DFT results

compound, case, method, remark, shortest bond from adsorbate C to surface Ti [Å], shortest bond from adsorbate C to surface O [Å], largest change in C-F bond length on adsorption [Å]
adsorbed CF on clean anatase-TiO2(101), "not dissociated, surface concentration 0.86E14 cm-2", r2SCAN+rVV10, "a self-trapped state could be lower; the gap nearly closes, so it's sensitive to the cell and method; at best metastable, as a reacted form is lower in r2SCAN+rVV10; a bond of the surface opens", 2.31, 1.23, 0.066